Simulation summary

PBE0 predicts that a complex of an Ag-for-Zn substitution and a S-for-O substitution in B4 ZnO (remark: Ag_Zn–S_O(+5) can rearrange into a lower defect; Ag_Zn–S_O(+5) has rearranged away from the named sites; the host may rearrange around Ag_Zn–S_O(+5); Ag_Zn–S_O(+5) may not be converged) has a transition level above valence band (+5/+3) of 1.09 eV. r2SCAN with HSE06 band edges predicts that O vacancy in Rb2TbYO4 in P-3m1 (site 2d at 1/3 2/3 0.59, in the growth that favours it most) (remark: further charges may be stable) has a formation energy with Fermi level at valence band top (charge +2) of -3.92 eV, a formation energy with Fermi level at valence band top (charge +1) of -1.41 eV and a formation energy with Fermi level at valence band top (charge 0) of 2.73 eV. r2SCAN+U gives VSrF6(1-10) surface in P-1, no. 2 (F termination above F and F) a moment within spheres of topmost atoms (V) of 0.77 μB. HSE06 hybrid DFT predicts that stannite HgCu2SiTe4(110) surface (HgSiTe2 termination above Te, from the bulk band edges) has an electron affinity of 4.33 eV. r2SCAN with HSE06 band edges predicts that Si on Mg's site in MgSiO3 in Pbca (site 8c at 0.14 0.12 0.15) (remark: further charges may be stable) has a zero phonon line (hole capture at charge 0) of 4.74 eV, a relaxation energy (hole capture at charge 0) of 1.69 eV, a mean phonon energy (hole capture at charge 0) of 77 meV, a lower bound on the Huang Rhys factor (hole capture at charge 0) of 21.8, a classical barrier to nonradiative capture (hole capture at charge 0) of 1.38 eV and an emission peak if radiative (hole capture at charge 0) of 3.05 eV. r2SCAN meta-GGA predicts that Si in dilute solid solution in Al4Sr in I4/mmm, no. 139 (remark: it replaces Al) has a heat of solution at saturation of 0.28 eV, a change of volume of -5.5 Å³ per solute atom and a strongest binding with a neighbouring vacancy of 0.46 eV. r2SCAN+rVV10 predicts that UNaBr4 in C2/m, no. 12 has a layer ionisation energy of 4.76 eV, a layer electron affinity of 3.66 eV, a layer net moment of 3 μB per formula unit, a layer thickness between outermost nuclei of 3.29 Å, a layer spacing in the crystal of 6.22 Å and a shortest contact between layers of 3.87 Å. r2SCAN with HSE06 band edges gives a H interstitial in MoBaO4 in P2_1/m, no. 11 (remark: further charges may be stable) a zero phonon line (hole capture at charge -1) of 3.82 eV, a relaxation energy (hole capture at charge -1) of 2.59 eV, a mean phonon energy (hole capture at charge -1) of 29 meV, a lower bound on the Huang Rhys factor (hole capture at charge -1) of 90.7, a classical barrier to nonradiative capture (hole capture at charge -1) of 0.15 eV and an emission peak if radiative (hole capture at charge -1) of 1.23 eV. r2SCAN with HSE06 band edges gives α-ZnP2 in P43212 (remark: only lower bounds) a p type limit above valence band of -0.30 eV and a n type limit below conduction band of -0.34 eV. r2SCAN meta-GGA gives Zn2SiO5(110) surface in Imm2, no. 44 (half a layer of O termination above ZnO) a tensile surface stress averaged over directions of -0.3 N/m. r2SCAN meta-GGA predicts that Tl3Sm(110) surface in Pm-3m, no. 221 (half a layer of Tl termination above SmTl) has a work function of 3.78 eV. HSE06 hybrid DFT gives C on O's site next to S on O's site in α-quartz SiO2 in P3221 a binding energy (positive if they attract) (Fermi level at mid-gap) of 0.69 eV and a binding energy (positive if they attract) (between neutral defects) of 0.69 eV. r2SCAN+U predicts that the (101) surface of CaCrP2O7 in P-1 (ending in half a plane of O over Cr) has a surface energy of 0.51 J/m². r2SCAN meta-GGA predicts that the (001) surface of Y2ScIrGa3Ge2 in Amm2 (ending in Ga over 2 Y) has a work function of 2.93 eV. HSE06 hybrid DFT predicts that an O-for-S substitution in Cu4Bi4S9 in Pnma, no. 62 (multiplicity 4, Wyckoff letter c, fractional position 0.03, 0.25, 0.88) has a transition level above valence band (0/-2) of 1.34 eV and a transition level below conduction band (0/-2) of 0.21 eV. HSE06 hybrid DFT gives a complex of a F-for-O substitution and an Y-for-Hf substitution in ordered Hf0.5Zr0.5O2 in Pc, no. 7 (ordered alloy) (remark: the host may rearrange around Y_Hf(+1)) a binding energy (positive if they attract) (Fermi level at the host's own trapped hole's level) of 0.08 eV. r2SCAN+rVV10 predicts that Ga2Se5(20-1) surface in C2/m, no. 12 (Se termination above Se and Ga) has a calculated gap at face of 1.40 eV. r2SCAN meta-GGA predicts that the (101) surface of Cd2GeP4 in Pnma (ending in 2 Cd over P, from the bulk band edges) has an ionization energy of 4.75 eV. r2SCAN meta-GGA gives Heusler InPd2Y(111) surface (In termination above Pd and, on the other side, Pd termination above Y) a mean surface energy of 1.37 J/m² and a mean tensile surface stress averaged over directions of 0.6 N/m. r2SCAN meta-GGA predicts that Hf2Y2N3 in C2/m, no. 12 has a states at Fermi level with spin-orbit coupling of 0.29 per eV per atom and a cohesive energy with spin-orbit coupling of 6.61 eV/atom. r2SCAN with HSE06 band edges gives Al on Zr's site in SrZrO3 in Pnma (remark: further charges may be stable) a transition level above valence band (+2/0) of 0.93 eV, a transition level below conduction band (+2/0) of 4.38 eV, a transition level above valence band (0/-1) of 1.14 eV and a transition level below conduction band (0/-1) of 4.18 eV. r2SCAN+rVV10 predicts that the (100) surface of VOF3 in P21/c (ending in F over O, from the bulk band edges) has an ionization energy of 10.23 eV. r2SCAN with HSE06 band edges predicts that a P antisite on the Al site in ordered Ga0.5Al0.5P in I-42d, no. 122 has a zero phonon line (electron capture at charge +2) of 1.18 eV, a relaxation energy (electron capture at charge +2) of 0.25 eV, a mean phonon energy (electron capture at charge +2) of 34 meV, a lower bound on the Huang Rhys factor (electron capture at charge +2) of 7.3, a classical barrier to nonradiative capture (electron capture at charge +2) of 0.90 eV and an emission peak if radiative (electron capture at charge +2) of 0.94 eV. r2SCAN meta-GGA predicts that BaPF7(010) surface in P-1, no. 2 (F termination above F and Ba) has a surface energy of 0.37 J/m².